Calculated properties

amorphous oxide of In and Zn in the atomic ratio 1:2, O atom (bonded to 1 In and 3 Zn; 3.17 Å from the defect) at an O vacancy holding one H (charge +1; as H on metal; the missing O was bonded to 2 In and 1 Zn; nearest metals Zn at 1.8 Å, In at 2.0 Å, In at 2.3 Å, In at 3.2 Å and Zn at 3.5 Å) by HSE06 on r2SCAN geometries (remark: such values missed their lab check; a learned potential made the glass) -> electric quadrupole coupling constant C_Q of the O-17 nucleus 3.00 MHz
amorphous oxide of In and Ga in the atomic ratio 2:1, O atom (bonded to 1 In and 2 Ga; 3.71 Å from the defect) at interstitial H (charge +1; as a hydroxyl; nearest metals Ga at 2.4 Å, In at 2.6 Å, Ga at 2.7 Å, In at 2.7 Å and Ga at 2.8 Å) by HSE06 on r2SCAN geometries (remark: such values missed their lab check; a learned potential made the glass) -> electric quadrupole coupling constant C_Q of the O-17 nucleus 5.70 MHz
amorphous multicomponent oxide with In, Ga and Zn cations in a mole ratio of 3:2:1, O atom (bonded to 2 In and 1 Ga; 3.00 Å from the defect) at an O vacancy holding two H (charge +2; as one H on metal and a hydroxyl; the missing O was bonded to 3 In and 1 Ga; nearest metals In at 2.1 Å, In at 2.2 Å, Ga at 2.4 Å, In at 2.4 Å and Ga at 3.7 Å) by HSE06 on r2SCAN geometries (remark: such values missed their lab check; a learned potential made the glass) -> electric quadrupole coupling constant C_Q of the O-17 nucleus 5.41 MHz
amorphous multicomponent oxide with In, Ga and Zn cations in a mole ratio of 1:4:1, O atom (bonded to 1 In and 2 Ga; to 2 In and 2 Ga without the defect; 2.19 Å from the defect) at an O vacancy (charge +2; the missing O was bonded to 2 Ga and 1 Zn; nearest metals Ga at 2.0 Å, Ga at 2.3 Å, Ga at 2.6 Å, Zn at 2.7 Å and In at 3.4 Å) by LAK on r2SCAN geometries (remark: such values missed their lab check; a learned potential made the glass; includes a lasting rearrangement of the glass) -> electric quadrupole coupling constant C_Q of the O-17 nucleus 5.46 MHz
amorphous oxide of In and Ga in the atomic ratio 1:5, O atom (bonded to 1 In and 2 Ga; 3.93 Å from the defect) at interstitial H (charge -1; as a hydroxyl; nearest metals Ga at 2.4 Å, Ga at 2.5 Å, In at 2.6 Å, Ga at 3.0 Å and Ga at 3.1 Å) by r2SCAN (remark: such values missed their lab check; a learned potential made the glass; metals trap two of the electrons, and in HSE06 such forms are almost never as stable as charge +1) -> electric quadrupole coupling constant C_Q of the O-17 nucleus 4.48 MHz, EFG asymmetry parameter η 0.57
amorphous oxide of In and Ga in the atomic ratio 1:2, O atom (bonded to 3 In; 3.09 Å from the defect) at an O vacancy holding two H (charge +2; as one H on metal and a hydroxyl; the missing O was bonded to 1 In and 2 Ga; nearest metals Ga at 1.9 Å, In at 2.2 Å, Ga at 2.5 Å, Ga at 2.8 Å and Ga at 3.6 Å) by r2SCAN (remark: such values missed their lab check; a learned potential made the glass) -> electric quadrupole coupling constant C_Q of the O-17 nucleus 4.91 MHz, EFG asymmetry parameter η 0.17
amorphous oxide of In and Zn in the atomic ratio 2:1, O atom (bonded to 4 In at 2.16 to 2.43 Å), defect-free, melt-quenched sample 3 by LAK on r2SCAN geometries (remark: such values missed their lab check; a learned potential made the glass) -> electric quadrupole coupling constant C_Q of the O-17 nucleus 1.80 MHz
amorphous oxide of Ga and Zn in the atomic ratio 2:1, O atom (bonded to 2 Ga and 1 Zn at 1.84 to 1.98 Å), defect-free, melt-quenched sample 7 by r2SCAN with semicore states (remark: such values missed their lab check; a learned potential made the glass) -> electric quadrupole coupling constant C_Q of the O-17 nucleus 4.25 MHz
amorphous oxide of Ga and Zn in the atomic ratio 1:5, O atom (bonded to 4 Zn at 1.92 to 2.12 Å), defect-free, melt-quenched sample 3 by LAK on r2SCAN geometries (remark: such values missed their lab check; a learned potential made the glass) -> electric quadrupole coupling constant C_Q of the O-17 nucleus 3.28 MHz
amorphous Ga-Zn oxide (Ga:Zn = 1:1), O atom (bonded to 2 Ga and 1 Zn; 3.09 Å from the defect) at an O vacancy (charge 0; the missing O was bonded to 3 Ga; nearest metals Ga at 1.5 Å, Ga at 1.9 Å, Ga at 2.1 Å, Zn at 3.2 Å and Zn at 3.6 Å) by LAK on r2SCAN geometries (remark: such values missed their lab check; a learned potential made the glass; includes a lasting rearrangement of the glass) -> electric quadrupole coupling constant C_Q of the O-17 nucleus 5.34 MHz
amorphous multicomponent oxide with In, Ga and Zn cations in a mole ratio of 2:3:1, O atom (bonded to 3 Ga; 2.73 Å from the defect) at an O vacancy (charge +2; the missing O was bonded to 1 In and 2 Ga; nearest metals Ga at 2.0 Å, In at 2.0 Å, Ga at 3.0 Å, Ga at 3.1 Å and Ga at 3.5 Å) by HSE06 on r2SCAN geometries (remark: such values missed their lab check; a learned potential made the glass; the sign means little, as η is near 1) -> electric quadrupole coupling constant C_Q of the O-17 nucleus 2.87 MHz
amorphous Ga-Zn oxide (Ga:Zn = 5:1), O atom (bonded to 3 Ga at 1.82 to 1.93 Å) (the lower in coupling of 2 such), defect-free, quenched sample 3 by r2SCAN with semicore states (remark: such values missed their lab check; a learned potential made the glass; the sign means little, as η is near 1) -> electric quadrupole coupling constant C_Q of the O-17 nucleus 4.49 MHz